DFT results

Crystal & Case & Theory & Remark & ΔBE(C 1s) relative to C bonded to 3 H and 1 N in Hf(NEtMe)4(g) [eV] \\
\hline
amorphous SiO$_{2}$ with 4.1 Si-CH$_{3}$ groups/nm² & C atom (in a molecule with no bond to the surface; bonded to 3 H and N; one of 4 alike) of intact adsorbed Hf(NEtMe)4, adsorbate coverage of 0.69 per nm² & PBEsol ΔSCF on r2SCAN+rVV10 geometries & not checked against measurements; one small patch, and a learned potential made the glass & -0.70 \\